Calculated properties

At the r²SCAN ΔSCF on r²SCAN+rVV10 geometries level, a C atom (in CH3; bonded to 3 H, and to Hf of the surface) of reacted AlMe3 (split into C2H6Al (on Hf and O) and CH3 (on Hf)) on clean m-HfO₂(001) (areal coverage of 0.95 per square nanometer) (remark: its lab check passed, but had no case like this; the surface is metastable, as it has a lower form; other products may be lower) shows a core-level C 1s binding energy (from the vacuum level of the adsorbate-free surface, calibrated to one measured line) of 288.24 eV.

According to r²SCAN ΔSCF on r²SCAN+rVV10 geometries, a C atom (bonded to 3 H and Ga; one of 2 alike) of intact adsorbed GaMe3 on bare NiSi(010), in the setting Pnma, whose b is the shortest axis (coverage 0.89 per nm²) (remark: its lab check passed, but had no case like this; the thin slab distorts; the surface is metastable, as it has a lower form; at best metastable, as a reacted form is lower) has a core-level C 1s binding energy (from the Fermi level, calibrated to one measured line) of 283.14 eV.

At the PBEsol ΔSCF on r²SCAN+rVV10 geometries level, a C atom (in C3H7Cl2Si; bonded to 3 H and C) of reacted Si(nPr)Cl3 (split into C3H7Cl2Si (on Ru) and Cl (on Ru)) on bare Ru(0001) slab (areal coverage of 0.99 per square nanometer) (remark: its lab check passed, but had no case like this; other products may be lower; the hole is probably overscreened in this small cell; a charge-transfer final state, so the main line may lie higher) shows a core-level C 1s binding energy (from the Fermi level, calibrated to one measured line) of 284.83 eV.

At the PBEsol ΔSCF on r²SCAN+rVV10 geometries level, a C atom (bonded to 3 H and C; C-C 1.50 Å) of intact adsorbed acetylacetone (enol) on bare Ir(111) slab (areal coverage of 0.98 per square nanometer) (remark: its lab check passed, but had no case like this) shows a core-level C 1s binding energy (from the Fermi level, calibrated to one measured line) of 284.31 eV.

At the PBEsol ΔSCF on r²SCAN+rVV10 geometries level, a C atom (bonded to 3 H and C) of intact adsorbed BuSH on bare Mo(110) (coverage 0.89 per nm²) (remark: its lab check passed, but had no case like this; at best metastable, as a reacted form is lower; the hole is probably overscreened in this small cell) shows a core-level C 1s binding energy (from the Fermi level, calibrated to one measured line) of 284.96 eV.

At the r²SCAN ΔSCF on r²SCAN+rVV10 geometries level, a C atom (in C2H2; bonded to H and C, and to Si of the surface) of reacted C2H2 (inserted into a surface Si-O bond) on amorphous SiO₂ bearing 4.1 OH groups per square nanometer (areal coverage of 0.69 per square nanometer) (remark: its lab check passed, but had no case like this; one small patch, and a learned potential made the glass; the surface is metastable, as it has a lower form; other products may be lower) shows a core-level C 1s binding energy (from the vacuum level of the adsorbate-free surface, calibrated to one measured line) of 289.92 eV.

At the PBEsol ΔSCF on r²SCAN+rVV10 geometries level, a C atom (bonded to 3 H and C) of intact adsorbed Pt(MeCp)Me3 on clean Si(100)-p(2×2) with buckled dimers (areal coverage of 0.85 per square nanometer) (remark: its lab check passed, but had no case like this; partly dissociated, with a bond stretched by over 18%; at best metastable, as a reacted form is lower) shows a core-level C 1s binding energy (from the vacuum level of the adsorbate-free surface, calibrated to one measured line) of 290.10 eV.

According to HSE06 ΔSCF on r²SCAN+rVV10 geometries, a C atom (bonded to H, 2 C and Ru, and to Zr of the surface) of intact adsorbed Ru(EtCp)2 on bare monoclinic ZrO2(-111) (coverage 0.75 per nm²) (remark: its lab check passed, but had no case like this) has a core-level C 1s binding energy (from the vacuum level of the adsorbate-free surface, calibrated to one measured line) of 289.92 eV.

According to PBEsol ΔSCF on r²SCAN+rVV10 geometries, a C atom (in C2H6Si; bonded to 3 H and Si; one of 2 alike) of the adsorbed product of the step O-H* + O-SiMe2(NMe2)* → (O)2SiMe2* + HNMe2 (earlier: SiMe2(NMe2)2 binds at O-H and loses NMe2 as HNMe2) on hydroxylated α-Al2O3(0001), with 15.3 bridging OH per nm² (coverage 0.73 per nm²) (remark: its lab check passed, but had no case like this; the product may have lower forms) has a core-level C 1s binding energy (from the vacuum level of the adsorbate-free surface, calibrated to one measured line) of 288.17 eV.

According to r²SCAN ΔSCF on r²SCAN+rVV10 geometries, a C atom (in C2H6Ga; bonded to 3 H and Ga; one of 2 alike) of reacted GaMe3 (split into C2H6Ga (on O) and CH3 (on Ga)) on amorphous InGaZnO₄ bearing 6.9 OH groups per square nanometer (areal coverage of 0.86 per square nanometer) (remark: its lab check passed, but had no case like this; one small patch, and a learned potential made the glass; the surface is metastable, as it has a lower form; other products may be lower) has a core-level C 1s binding energy (from the vacuum level of the adsorbate-free surface, calibrated to one measured line) of 288.57 eV.